DFT results

TiO2 glass, reaction Ti-O + NH3 → Ti-NH2 + H-O of one molecule with one Ti-O bond, product of attack at the Ti of one TiO6 unit, on a typical 1.92 Å bond whose leaving O was shared by 3 Ti at 97° and 155° to it by r2SCAN+rVV10 (remark: a learned potential made the glass; other bonds change too; the attacked bond doesn't fully break) → Bader charge of the attacked Ti 2.31 e, Bader charge of the leaving O -1.23 e, Bader charge of the molecule's N -1.34 e, Bader charge of the transferred H 0.66 e